{"compound": "Li4Nd3Ge4", "space_group": "Immm", "method": "DFT (r2SCAN)", "single-crystal elastic constant C44 [GPa]": 36.0, "single-crystal elastic constant C55 [GPa]": 52.8, "single-crystal elastic constant C66 [GPa]": 63.4}
{"compound": "NiIrTe4 (nickel iridium telluride)", "space_group": "#10", "method": "r2SCAN+rVV10", "single-crystal elastic constant C11 [GPa]": 61.1, "single-crystal elastic constant C12 [GPa]": 24.5, "single-crystal elastic constant C13 [GPa]": 36.9, "single-crystal elastic constant C22 [GPa]": 150, "single-crystal elastic constant C23 [GPa]": 49.6, "single-crystal elastic constant C33 [GPa]": 146}
{"compound": "Y-Sc-Pd compound Y2ScPd9", "space_group": "#123", "method": "DFT (r2SCAN)", "single-crystal elastic constant C11 [GPa]": 197, "single-crystal elastic constant C12 [GPa]": 119, "single-crystal elastic constant C13 [GPa]": 117, "single-crystal elastic constant C33 [GPa]": 196, "single-crystal elastic constant C44 [GPa]": 75.1, "single-crystal elastic constant C66 [GPa]": 74.4}
{"compound": "WCrIr2", "space_group": "Pmm2", "method": "DFT (r2SCAN)", "single-crystal elastic constant C11 [GPa]": 612, "single-crystal elastic constant C12 [GPa]": 145, "single-crystal elastic constant C13 [GPa]": 159, "single-crystal elastic constant C22 [GPa]": 543, "single-crystal elastic constant C23 [GPa]": 181, "single-crystal elastic constant C33 [GPa]": 539}
{"compound": "Co-Ni-Ru compound CoNi4Ru", "space_group": "#12", "method": "DFT (r2SCAN)", "single-crystal elastic constant C11 [GPa]": 369, "single-crystal elastic constant C12 [GPa]": 175, "single-crystal elastic constant C13 [GPa]": 124, "single-crystal elastic constant C22 [GPa]": 317, "single-crystal elastic constant C23 [GPa]": 175, "single-crystal elastic constant C33 [GPa]": 371}
{"compound": "Hf3Zr2", "space_group": "Cmcm", "method": "DFT (r2SCAN)", "single-crystal elastic constant C11 [GPa]": 176, "single-crystal elastic constant C12 [GPa]": 69.3, "single-crystal elastic constant C13 [GPa]": 64.7, "single-crystal elastic constant C22 [GPa]": 176, "single-crystal elastic constant C23 [GPa]": 65.1, "single-crystal elastic constant C33 [GPa]": 189}
{"compound": "Sc-Pt-Al compound ScPt6Al", "space_group": "#123", "method": "DFT (r2SCAN)", "single-crystal elastic constant C11 [GPa]": 321, "single-crystal elastic constant C12 [GPa]": 187, "single-crystal elastic constant C13 [GPa]": 188, "single-crystal elastic constant C33 [GPa]": 326, "single-crystal elastic constant C44 [GPa]": 115, "single-crystal elastic constant C66 [GPa]": 110}
{"compound": "Sb4O7", "space_group": "#2", "method": "DFT (r2SCAN)", "single-crystal elastic constant C44 [GPa]": 50.7, "single-crystal elastic constant C55 [GPa]": 47.7, "single-crystal elastic constant C66 [GPa]": 36.0, "single-crystal elastic constant C14 [GPa]": 2.2, "single-crystal elastic constant C15 [GPa]": 1.6, "single-crystal elastic constant C16 [GPa]": -5.5}
{"compound": "Mn2Fe3Cr(PO4)6", "space_group": "#1", "method": "r2SCAN+U", "single-crystal elastic constant C45 [GPa]": 3.9, "single-crystal elastic constant C46 [GPa]": -0.5, "single-crystal elastic constant C56 [GPa]": 10.0}
{"compound": "Zn2SiO4-V", "method": "DFT (r2SCAN)", "single-crystal elastic constant C44 [GPa]": 80.5, "single-crystal elastic constant C55 [GPa]": 89.6, "single-crystal elastic constant C66 [GPa]": 51.1}
{"compound": "La-Y-Sc-In compound LaY2ScIn4", "space_group": "#166", "method": "DFT (r2SCAN)", "single-crystal elastic constant C11 [GPa]": 108, "single-crystal elastic constant C12 [GPa]": 45.0, "single-crystal elastic constant C13 [GPa]": 29.0, "single-crystal elastic constant C33 [GPa]": 114, "single-crystal elastic constant C44 [GPa]": 18.6, "single-crystal elastic constant C14 [GPa]": -18.3}
{"compound": "C15H8ClFO2", "space_group": "#2", "method": "r2SCAN+rVV10", "single-crystal elastic constant C44 [GPa]": 7.7, "single-crystal elastic constant C55 [GPa]": 4.5, "single-crystal elastic constant C66 [GPa]": 2.8, "single-crystal elastic constant C14 [GPa]": -0.1, "single-crystal elastic constant C15 [GPa]": -0.5, "single-crystal elastic constant C16 [GPa]": 1.6}